Computed values

AlInN2 (space group #156), neutral N monovacancy (site 4 of 6), 36 atoms per supercell by PBE -> average outward movement of the atoms coordinating the defect site -0.101 Å, greatest distance moved by any host atom 0.161 Å
rock-salt AgBr (space group Fm-3m), neutral Ag vacancy, 32-atom cell by PBEsol -> average outward movement of the atoms coordinating the defect site 0.073 Å, greatest distance moved by any host atom 0.073 Å
Au3Ag3In2 (space group P2), neutral Ag vacancy (site 1 of 3), 32-atom cell by r2SCAN -> average outward movement of the atoms coordinating the defect site -0.049 Å, greatest distance moved by any host atom 0.126 Å
BeS2Zn (space group #156), neutral S antisite on the Be site, (0001)-oriented, in-plane biaxial strain of -3%, supercell size 36 atoms by PBE -> average outward movement of the atoms coordinating the defect site 0.281 Å, greatest distance moved by any host atom 0.322 Å
ZrTiSi2 (space group Pmc21), neutral Zr-on-Ti antisite, 32-atom cell by PBEsol -> average outward movement of the atoms coordinating the defect site 0.046 Å, greatest distance moved by any host atom 0.058 Å
tetradymite-type Sb2SeTe2 (space group R-3m), neutral Se-on-Sb antisite, under +2% of biaxial strain in the (0001) plane, 35-atom cell by PBE+D3(BJ) -> average outward movement of the atoms coordinating the defect site 0.036 Å, greatest distance moved by any host atom 0.268 Å
InN4Sc3 (space group #139), neutral In monovacancy, 32 atoms per supercell by r2SCAN -> average outward movement of the atoms coordinating the defect site 0.077 Å, greatest distance moved by any host atom 0.084 Å
spinel cadmium chromium selenide, neutral Cd antisite on the Cr site, 28 atoms per supercell by r2SCAN -> average outward movement of the atoms coordinating the defect site 0.184 Å, greatest distance moved by any host atom 0.231 Å
AgCu5Sn2 (space group #25), neutral Sn monovacancy (site 1 of 2), 32 atoms per supercell by r2SCAN -> average outward movement of the atoms coordinating the defect site -0.126 Å, greatest distance moved by any host atom 0.349 Å
LiPd2Sb (space group #225), neutral Li monovacancy, 32 atoms per supercell by PBE -> average outward movement of the atoms coordinating the defect site -0.007 Å, greatest distance moved by any host atom 0.007 Å
CuAu-I-type AsGa2Sb, neutral Sb antisite on the As site, 32 atoms per supercell by PBEsol -> average outward movement of the atoms coordinating the defect site 0.131 Å, greatest distance moved by any host atom 0.131 Å
tetragonal lead titanate (space group #99), neutral Ti monovacancy, 30 atoms per supercell by PBEsol -> average outward movement of the atoms coordinating the defect site 0.211 Å, greatest distance moved by any host atom 1.091 Å